Computed values

Be2GeSiP4 in #82 | r2SCAN meta-GGA | frequency of the most intense Raman mode: 341 1/cm | percentage contribution of the strongest mode to the total integrated Raman intensity: 23 | scattering efficiency of the strongest Raman line: 1800 ×10⁻⁹ per cm per sr | spectrally integrated Raman efficiency (all bands): 7800 ×10⁻⁹ per cm per sr | average ion-clamped dielectric constant: 9.15
BaPd(SO4)2 in #12 | r2SCAN + spin-orbit coupling (remark: The undoped crystal's own electrons and holes change the coefficient by 10 μV/K or more up to 10¹⁸ per cm³ at 900 K, and the second set's often at heavier doping and lower temperature too. Those values hang on the gap, and on giving electrons and holes the same relaxation time. r2SCAN usually makes a gap too narrow. HSE06 gives these bands a gap of 3.32 eV; The holes are so heavy that they may hop rather than move in bands, which the calculation assumes) | undoped electrical conductivity over relaxation time along the best-conducting direction at 900 K: 0.0031 ×10¹⁸ per Ω m s | undoped electrical conductivity over relaxation time along the second principal axis at 900 K: 2.3e-05 ×10¹⁸ per Ω m s | undoped conductivity-to-relaxation-time ratio in the third most conductive principal direction at 900 K: 4.3e-06 ×10¹⁸ per Ω m s